Relaxed structures from a DFT study of the reaction O-H* + Ti(NMe2)4 → O-Ti(NMe2)3* + HNMe2 (first ligand exchange) on Si(100)-(2×1), with one OH and one H on each dimer, and every OH on the same side of the row

They can include metastable forms, forms that only their symmetry keeps from distorting, and reference structures, such as a clean host or a free molecule. Many lattices were held, and may come from another functional. Learned potentials proposed many of the starting structures, and made any amorphous part.

A slab (6 C, 41 H, 3 N, 4 O, 56 Si and 1 Ti atoms), relaxed in r2SCAN+rVV10 with the first 32 atoms held:
111
Lattice="10.8715 0 0 0 10.8715 0 0 0 30" pbc="T T F"
H 0.806 0.806 6.005
H 6.239 0.804 6
H 1.912 1.912 6.005
H 7.35 1.914 6
H 3.524 3.524 6.005
H 8.957 3.522 6
H 4.63 4.63 6.005
H 10.068 4.632 6
H 0.804 6.239 6
H 6.242 6.242 6.005
H 7.348 7.348 6.005
H 1.914 7.35 6
H 3.522 8.957 6
H 8.959 8.959 6.005
H 4.632 10.068 6
H 10.066 10.066 6.005
Si 0 0 6.928
Si 5.436 0 6.928
Si 2.718 2.718 6.928
Si 8.154 2.718 6.928
Si 0 5.436 6.928
Si 5.436 5.436 6.928
Si 2.718 8.154 6.928
Si 8.154 8.154 6.928
Si 4.077 1.359 8.287
Si 9.513 1.359 8.287
Si 1.359 4.077 8.287
Si 6.795 4.077 8.287
Si 4.077 6.795 8.287
Si 9.513 6.795 8.287
Si 1.359 9.513 8.287
Si 6.795 9.513 8.287
Si 8.13 0.026 9.64
Si 5.454 2.698 9.644
Si 10.848 2.739 9.643
Si 8.18 5.408 9.641
Si 2.698 5.457 9.642
Si 0.024 8.129 9.64
Si 5.412 8.175 9.639
Si 2.735 10.855 9.645
Si 1.352 1.363 10.93
Si 4.071 4.075 10.929
Si 6.796 6.79 10.908
Si 9.516 9.516 10.908
Si 6.797 1.365 11.076
Si 9.513 4.069 11.082
Si 1.361 6.79 11.076
Si 4.078 9.516 11.072
Si 5.459 5.419 12.236
Si 8.161 8.149 12.212
Si 0.001 10.858 12.244
Si 2.71 2.72 12.257
Si 5.442 0.002 12.466
Si 8.16 2.706 12.488
Si 0.01 5.422 12.473
Si 2.725 8.151 12.464
Si 9.575 1.26 13.737
Si 4.013 1.427 13.719
Si 6.738 4.139 13.745
Si 4.16 6.719 13.696
Si 9.45 6.863 13.686
Si 6.879 9.441 13.695
Si 1.3 9.571 13.721
Si 1.419 4.003 13.765
Si 2.224 0.496 14.927
Si 4.921 3.222 14.936
Si 3.227 4.953 14.943
Si 7.663 5.964 14.914
Si 5.939 7.661 14.916
Si 10.378 8.634 14.913
Si 0.487 2.185 14.97
Si 8.647 10.33 14.975
H 2.606 0.135 16.328
H 5.247 2.832 16.341
H 8.068 5.66 16.32
H 10.751 8.205 16.295
O 0.04 2.508 16.514
O 2.808 5.428 16.485
O 5.442 8.076 16.457
O 8.107 10.629 16.506
H 3.346 6.143 16.842
H 5.981 8.758 16.876
H 7.836 2.387 17.057
H 8.76 0.101 17.187
H 7.218 4.013 17.394
H 0.704 10.734 17.801
C 7.603 3.097 17.861
H 2.196 3.629 18.082
Ti 10.303 2.363 18.237
H 10.459 9.434 18.231
H 6.786 2.656 18.454
C 10.824 10.426 18.536
N 9.733 0.521 18.597
N 8.768 3.364 18.683
C 2.115 3.372 19.139
H 8.193 5.297 19.285
H 8.305 10.015 19.32
H 2.914 2.658 19.393
N 0.809 2.822 19.437
H 0.455 10.312 19.509
C 8.734 0.124 19.576
H 7.921 0.852 19.607
H 2.295 4.29 19.719
C 8.52 4.339 19.717
H 9.427 4.518 20.297
H 7.726 4.002 20.403
H 9.162 0.037 20.587
C 0.634 2.476 20.832
H 10.508 2.057 21.008
H 1.376 1.734 21.164
H 0.74 3.362 21.477

A slab (6 C, 41 H, 3 N, 4 O, 56 Si and 1 Ti atoms), relaxed in r2SCAN+rVV10 with the first 32 atoms held:
111
Lattice="10.8715 0 0 0 10.8715 0 0 0 30" pbc="T T F"
H 0.806 0.806 6.006
H 6.239 0.804 6
H 1.912 1.912 6.006
H 7.35 1.914 6
H 3.524 3.524 6.006
H 8.957 3.522 6
H 4.63 4.63 6.006
H 10.068 4.632 6
H 0.804 6.239 6
H 6.242 6.242 6.006
H 7.348 7.348 6.006
H 1.914 7.35 6
H 3.522 8.957 6
H 8.959 8.959 6.006
H 4.632 10.068 6
H 10.066 10.066 6.006
Si 0 0 6.928
Si 5.436 0 6.928
Si 2.718 2.718 6.928
Si 8.154 2.718 6.928
Si 0 5.436 6.928
Si 5.436 5.436 6.928
Si 2.718 8.154 6.928
Si 8.154 8.154 6.928
Si 4.077 1.359 8.287
Si 9.513 1.359 8.287
Si 1.359 4.077 8.287
Si 6.795 4.077 8.287
Si 4.077 6.795 8.287
Si 9.513 6.795 8.287
Si 1.359 9.513 8.287
Si 6.795 9.513 8.287
Si 8.132 0.023 9.643
Si 5.457 2.696 9.643
Si 10.847 2.741 9.643
Si 8.18 5.41 9.641
Si 2.696 5.458 9.642
Si 0.022 8.132 9.641
Si 5.415 8.177 9.641
Si 2.735 10.857 9.645
Si 1.35 1.363 10.93
Si 4.074 4.076 10.921
Si 6.801 6.793 10.912
Si 9.514 9.511 10.919
Si 6.798 1.363 11.078
Si 9.511 4.071 11.083
Si 1.358 6.794 11.076
Si 4.08 9.52 11.07
Si 2.717 2.719 12.246
Si 5.454 5.425 12.228
Si 8.168 8.138 12.234
Si 10.868 10.863 12.248
Si 5.444 0 12.472
Si 8.16 2.706 12.488
Si 0.004 5.428 12.474
Si 2.724 8.159 12.459
Si 9.576 1.269 13.748
Si 4.011 1.427 13.719
Si 1.424 4.008 13.739
Si 6.73 4.14 13.73
Si 4.158 6.73 13.687
Si 9.455 6.854 13.725
Si 6.881 9.437 13.706
Si 1.301 9.577 13.719
Si 2.222 0.5 14.929
Si 4.905 3.243 14.916
Si 3.219 4.965 14.923
Si 7.65 5.943 14.932
Si 5.936 7.654 14.923
Si 10.388 8.645 14.928
Si 0.501 2.206 14.96
Si 8.655 10.33 14.979
H 2.604 0.126 16.325
H 5.201 2.911 16.339
H 8.005 5.583 16.342
H 10.764 8.28 16.33
O 0.059 2.601 16.483
O 2.801 5.424 16.47
O 5.424 8.052 16.463
O 8.131 10.572 16.524
H 7.906 3.039 16.838
H 3.372 6.097 16.857
H 5.975 8.707 16.908
H 8.526 0.41 17.101
H 6.768 1.766 17.289
H 0.592 5.228 17.465
C 7.522 2.458 17.686
H 10.014 6.213 17.775
H 0.373 0.098 18.029
Ti 10.32 2.624 18.213
C 10.752 5.538 18.234
N 8.599 1.726 18.342
H 7.013 3.154 18.37
H 1.958 0.203 18.809
N 10.103 4.391 18.839
C 0.879 0.333 18.975
H 0.437 6.116 18.988
H 7.359 0.207 19.128
N 0.558 1.678 19.413
C 8.108 0.941 19.461
H 8.359 5.415 19.453
H 0.555 10.454 19.713
H 8.931 0.402 19.936
C 9.143 4.756 19.857
H 7.626 1.575 20.223
H 8.659 3.867 20.275
H 2.298 1.966 20.57
C 1.203 2.04 20.652
H 9.631 5.294 20.685
H 0.947 3.066 20.925
H 0.893 1.373 21.473

A slab (6 C, 41 H, 3 N, 4 O, 56 Si and 1 Ti atoms), relaxed in r2SCAN+rVV10 with the first 32 atoms held:
111
Lattice="10.8715 0 0 0 10.8715 0 0 0 30" pbc="T T F"
H 0.806 0.806 6.006
H 6.239 0.804 6
H 1.912 1.912 6.006
H 7.35 1.914 6
H 3.524 3.524 6.006
H 8.957 3.522 6
H 4.63 4.63 6.006
H 10.068 4.632 6
H 0.804 6.239 6
H 6.242 6.242 6.006
H 7.348 7.348 6.006
H 1.914 7.35 6
H 3.522 8.957 6
H 8.959 8.959 6.006
H 4.632 10.068 6
H 10.066 10.066 6.006
Si 0 0 6.928
Si 5.436 0 6.928
Si 2.718 2.718 6.928
Si 8.154 2.718 6.928
Si 0 5.436 6.928
Si 5.436 5.436 6.928
Si 2.718 8.154 6.928
Si 8.154 8.154 6.928
Si 4.077 1.359 8.287
Si 9.513 1.359 8.287
Si 1.359 4.077 8.287
Si 6.795 4.077 8.287
Si 4.077 6.795 8.287
Si 9.513 6.795 8.287
Si 1.359 9.513 8.287
Si 6.795 9.513 8.287
Si 8.131 0.024 9.642
Si 5.459 2.697 9.641
Si 10.848 2.739 9.644
Si 8.178 5.409 9.642
Si 2.696 5.458 9.641
Si 0.023 8.134 9.64
Si 5.414 8.176 9.642
Si 2.734 10.855 9.646
Si 1.349 1.36 10.933
Si 4.078 4.078 10.917
Si 6.797 6.792 10.915
Si 9.513 9.513 10.917
Si 6.798 1.363 11.078
Si 9.509 4.068 11.083
Si 1.359 6.795 11.073
Si 4.078 9.517 11.073
Si 2.726 2.717 12.238
Si 5.449 5.427 12.236
Si 8.168 8.139 12.228
Si 10.862 10.863 12.254
Si 5.445 -0.001 12.47
Si 8.158 2.704 12.494
Si 0.003 5.43 12.466
Si 2.723 8.154 12.464
Si 4.014 1.425 13.718
Si 1.434 4.013 13.717
Si 6.726 4.139 13.734
Si 4.152 6.726 13.705
Si 9.451 6.853 13.718
Si 6.882 9.436 13.699
Si 1.293 9.569 13.719
Si 9.57 1.265 13.763
Si 2.219 0.495 14.915
Si 0.517 2.216 14.932
Si 4.908 3.235 14.928
Si 3.21 4.955 14.94
Si 7.647 5.947 14.927
Si 5.937 7.662 14.924
Si 10.381 8.637 14.934
Si 8.643 10.322 14.996
H 2.587 0.124 16.315
H 5.227 2.883 16.343
H 8.007 5.599 16.337
H 10.756 8.242 16.327
O 0.11 2.657 16.458
O 2.765 5.403 16.483
O 5.448 8.086 16.464
O 8.097 10.56 16.534
H 8.21 2.863 16.594
H 3.302 6.108 16.861
H 6.018 8.74 16.886
H 8.533 0.37 17.131
H 6.906 2.012 17.436
C 7.85 2.552 17.58
H 10.035 4.88 17.735
N 8.833 1.694 18.231
Ti 10.715 2.22 18.209
H 7.634 3.457 18.17
H 1.223 9.668 18.222
H 2.97 0.485 18.467
H 0.526 5.694 18.507
H 10.419 10.075 18.628
C 10.536 5.036 18.696
N 0.909 0.79 18.836
H 2.526 2.136 18.934
C 0.59 10.253 18.908
C 2.304 1.077 19.112
N 0.084 3.771 19.272
H 7.491 0.559 19.406
H 9.835 5.565 19.359
C 8.348 1.238 19.53
H 0.748 9.858 19.924
H 9.13 0.689 20.066
H 2.558 0.853 20.16
H 8.026 2.078 20.163
H 1.673 4.548 20.426
C 0.767 3.929 20.534
H 1.063 2.958 20.939
H 0.121 4.423 21.276
